First-principles data

In2O3 in the amorphous phase, defect-free | HSE06 ΔSCF on r2SCAN geometries (remark: such values missed their lab check; a learned potential made the glass) | change in mean BE difference (O 1s minus In 3d) relative to crystalline In2O3, 7-sample quench average: -0.13 eV | change in the average core-level binding-energy difference O 1s minus In 3d from crystalline In2O3, minimum among 7 quenched samples: -0.18 eV | shift of the mean BE(O 1s) − BE(In 3d) versus crystalline In2O3, maximum over 7 quenched samples: -0.09 eV | between-sample variability (1 s.d.) of the shift in the mean O 1s binding energy referenced to In 3d, for 7 quenched samples: 0.03 eV
amorphous In-Ga oxide (In:Ga = 3:1), defect-free | LAK ΔSCF on r2SCAN geometries (remark: such values missed their lab check; a learned potential made the glass) | shift of the mean BE(O 1s) − BE(In 3d) versus crystalline In2O3, maximum over 8 quenched samples: 0.01 eV | between-sample variability (1 s.d.) of the shift in the mean O 1s binding energy referenced to In 3d, for 8 quenched samples: 0.03 eV
amorphous mixed oxide of indium, gallium and zinc in the atomic proportions 1:3:2, defect-free | r2SCAN ΔSCF (remark: such values missed their lab check; a learned potential made the glass) | shift of the mean BE(O 1s) − BE(In 3d) versus crystalline In2O3, maximum over 8 quenched samples: 0.42 eV | between-sample variability (1 s.d.) of the shift in the mean O 1s binding energy referenced to In 3d, for 8 quenched samples: 0.12 eV | change in mean BE difference (O 1s minus Zn 2p) relative to crystalline ZnO, 8-sample quench average: -0.24 eV | change in the average core-level binding-energy difference O 1s minus Zn 2p from crystalline ZnO, minimum among 8 quenched samples: -0.33 eV | shift of the mean BE(O 1s) − BE(Zn 2p) versus crystalline ZnO, maximum over 8 quenched samples: -0.14 eV | between-sample variability (1 s.d.) of the shift in the mean O 1s binding energy referenced to Zn 2p, for 8 quenched samples: 0.06 eV